HSE06 + spin-orbit coupling predicts that CB electrons in paracelsian (BaAl₂Si₂O₈) has a Seebeck coefficient at 600 K (doping 1e+18 per cm³) of -486 μV/K, a Seebeck coefficient at 600 K (doping 1e+19 per cm³) of -291 μV/K and a Seebeck coefficient at 600 K (doping 1e+20 per cm³) of -118 μV/K.
HSE06 + spin-orbit coupling gives SrAg2GeS4 (I222) a undoped conductivity over relaxation time (a, 900 K) of 0.00072 ×10¹⁸ per Ω m s, a undoped conductivity over relaxation time (b, 900 K) of 0.00054 ×10¹⁸ per Ω m s and a undoped conductivity over relaxation time (c, 900 K) of 0.00032 ×10¹⁸ per Ω m s.